rhombohedral TmC3O6H3 (space group R3m), S incorporated on the O sublattice (3-fold site), 16.7% S; PBEsol; unit-cell edge length a: 11.25 angstrom; cell parameter along the c axis: 4.048 angstrom; mean dopant–nearest-neighbour distance: 1.674 angstrom; volume change per atom: 12.79 %
CoNiGe, (10-10) film, about 11 Å thick (on the ordered crystal's own axes); PBEsol (remark: doubtful); unit-cell edge length a: 2.726 angstrom; cell length b: 6.579 angstrom; nearest-neighbor distance averaged over all atoms: 2.373 angstrom; out-of-plane distance between the outermost atoms: 9.750 angstrom
orthorhombic Sr2OI2 (space group Ibam), S incorporated on the I sublattice, 1 in 12; HSE06; unit-cell edge length a: 7.567 angstrom; cell length b: 12.94 angstrom; cell parameter along the c axis: 6.496 angstrom; mean distance between the dopant and its 10 nearest neighbours: 3.641 angstrom; volume change per atom: -1.748 %
monoclinic Zr2Hf3C2N3 (space group C2/m), Ti incorporated on the Hf sublattice (next to 3 C and 3 N), 1 in 9; r2SCAN; unit-cell edge length a: 5.617 angstrom; cell length b: 3.239 angstrom; cell parameter along the c axis: 13.35 angstrom; mean distance between the dopant and its 6 nearest neighbours: 2.250 angstrom; volume change per atom: -1.074 %
Ga3AlN3P (space group R3m), As substituting for N, 1 in 12; r2SCAN; unit-cell edge length a: 6.757 angstrom; cell parameter along the c axis: 8.334 angstrom; mean distance between the dopant and its 4 nearest neighbours: 2.367 angstrom; volume change per atom: 4.460 %
Tl5F3Br2 (space group C2/m); PBEsol; unit-cell edge length a: 14.82 angstrom; cell length b: 4.282 angstrom; cell parameter along the c axis: 9.859 angstrom
Ca3Mn6S2I16 (space group Cm), middle pair; r2SCAN+rVV10; unit-cell edge length a: 15.81 angstrom; cell length b: 12.31 angstrom; cell parameter along the c axis: 10.01 angstrom; minimum S–S separation: 5.197 angstrom
monoclinic CrCoP2 (space group P2_1/m), Fe incorporated on the Co sublattice, 25% Fe; r2SCAN; unit-cell edge length a: 5.169 angstrom; cell length b: 3.101 angstrom; cell parameter along the c axis: 5.795 angstrom; mean distance between the dopant and its 6 nearest neighbours: 2.286 angstrom; volume change per atom: -0.151 %
hexagonal CoCrGe (space group P6_3/mmc), Ga incorporated on the Ge sublattice, 1 in 12; PBEsol; unit-cell edge length a: 4.051 angstrom; cell parameter along the c axis: 4.990 angstrom; mean distance between the dopant and its 11 nearest neighbours: 2.544 angstrom; volume change per atom: -0.035 %
tetragonal AlFeMn2 (space group P4mm), Ni incorporated on the Mn sublattice (next to 4 Al and 8 Mn), 1 in 16; r2SCAN (remark: doubtful); unit-cell edge length a: 2.684 angstrom; cell parameter along the c axis: 7.139 angstrom; mean distance between the dopant and its 12 nearest neighbours: 2.629 angstrom; volume change per atom: -0.342 %
tetragonal CoWZrSi2 (space group I-4m2); PBEsol; unit-cell edge length a: 3.731 angstrom; cell parameter along the c axis: 10.72 angstrom; density: 8.683 g/cc; nearest-neighbor distance averaged over all atoms: 2.461 angstrom; minimum interatomic distance: 2.301 angstrom
rhombohedral TlK2SbCl6 (space group R3), Bi incorporated on the Sb sublattice, 1 in 4; PBEsol; unit-cell edge length a: 7.630 angstrom; cell parameter along the c axis: 19.60 angstrom; mean distance between the dopant and its 6 nearest neighbours: 2.715 angstrom; volume change per atom: 0.512 %
tetragonal Ge2C (space group I4_1/amd); r2SCAN; unit-cell edge length a: 3.480 angstrom; cell parameter along the c axis: 15.07 angstrom
sanmartinite (WZnO4), Au incorporated on the Zn sublattice, 1 in 4; r2SCAN; unit-cell edge length a: 4.743 angstrom; cell length b: 5.906 angstrom; cell parameter along the c axis: 4.921 angstrom; mean distance between the dopant and its 6 nearest neighbours: 2.245 angstrom; volume change per atom: 4.786 %
triclinic Ta4Al4Mg8SeN15 (space group P1); r2SCAN; unit-cell edge length a: 7.850 angstrom; cell length b: 7.889 angstrom; cell parameter along the c axis: 8.534 angstrom
monoclinic Al3Ga2P5 (space group Cm); r2SCAN; unit-cell edge length a: 12.81 angstrom; cell length b: 3.866 angstrom; cell parameter along the c axis: 9.461 angstrom; density: 3.056 g/cc; nearest-neighbor distance averaged over all atoms: 2.365 angstrom; conventional unit cell angle β: 119.5 degrees